{"compound": "N on O's site in amorphous In-Ga-Zn oxide (In:Ga:Zn = 5:1:6)", "system": "charge 0, with N bonded to In at 2.25 Å, In at 2.29 Å, In at 2.32 Å", "method": "r2SCAN", "remark": "a learned potential made the glass", "Bader charge of that N [e]": -1.20}
{"compound": "nitrogen incorporated in place of oxygen in a low-density amorphous InGaZnO₄ network (mass density 4.75 g/cm³)", "system": "defect charge 0, one N–Zn bond (2.03 Å) and two N–In bonds (2.14, 2.18 Å)", "method": "r2SCAN", "remark": "a learned potential made the glass", "Bader charge of that N [e]": -1.05}
{"compound": "N on O's site in amorphous In-Ga-Zn oxide (In:Ga:Zn = 1:4:1)", "system": "charge 0, with N bonded to Ga at 1.91 Å, Ga at 1.93 Å, Ga at 1.99 Å", "method": "r2SCAN", "remark": "a learned potential made the glass", "Bader charge of that N [e]": -1.21}
{"compound": "N_O in amorphous In-Ga-Zn-O (In:Ga:Zn = 3:2:1)", "system": "charge state 0, N–In bond lengths 2.12, 2.18 and 2.32 Å", "method": "r2SCAN", "remark": "a learned potential made the glass", "Bader charge of that N [e]": -1.10}
{"compound": "N-for-O substitution in amorphous In-Zn oxide with 1 In to every 2 Zn", "system": "charge 0, with N bonded to Zn at 1.96 Å, Zn at 2.02 Å, In at 2.10 Å, In at 2.48 Å", "method": "r2SCAN", "remark": "a learned potential made the glass", "Bader charge of that N [e]": -1.18}
{"compound": "N_O in amorphous In-Ga-Zn-O (In:Ga:Zn = 1:2:1)", "system": "defect charge 0, two Ga–N bonds of 1.88 and 1.90 Å and one In–N bond of 2.10 Å", "method": "r2SCAN", "remark": "a learned potential made the glass", "Bader charge of that N [e]": -1.16}
{"compound": "N_O in amorphous In-Ga-Zn-O (In:Ga:Zn = 10:1:1)", "system": "charge 0, with N bonded to In at 2.14 Å, In at 2.15 Å, In at 2.25 Å, In at 2.28 Å", "method": "r2SCAN", "remark": "a learned potential made the glass", "Bader charge of that N [e]": -1.24}
{"compound": "N_O in amorphous In-Ga-Zn-O (In:Ga:Zn = 2:2:1)", "system": "defect charge 0, two Ga–N bonds of 1.86 and 1.98 Å and one In–N bond of 2.20 Å", "method": "r2SCAN", "remark": "a learned potential made the glass", "Bader charge of that N [e]": -1.14}
{"compound": "N-for-O substitution in amorphous Ga-Zn oxide with 1 Ga to every 1 Zn", "system": "defect charge 0, one N–Ga bond (1.86 Å) and two N–Zn bonds (1.86, 1.94 Å)", "method": "r2SCAN", "remark": "a learned potential made the glass", "Bader charge of that N [e]": -1.16}
{"compound": "N-for-O substitution in amorphous Ga-Zn oxide with 2 Ga to every 1 Zn", "system": "charge state 0, N–Ga bond lengths 1.88, 1.92 and 1.93 Å", "method": "r2SCAN", "remark": "a learned potential made the glass", "Bader charge of that N [e]": -1.20}
{"compound": "N on O's site in amorphous In-Zn oxide (In:Zn = 1:1)", "system": "charge 0, with N bonded to Zn at 1.95 Å, In at 2.12 Å, In at 2.15 Å", "method": "r2SCAN", "remark": "a learned potential made the glass", "Bader charge of that N [e]": -1.13}
{"compound": "N on O's site in amorphous In-Zn oxide (In:Zn = 1:3)", "system": "charge 0, with N bonded to Zn at 1.95 Å, Zn at 1.96 Å, Zn at 2.01 Å, In at 2.07 Å", "method": "r2SCAN", "remark": "a learned potential made the glass", "Bader charge of that N [e]": -1.32}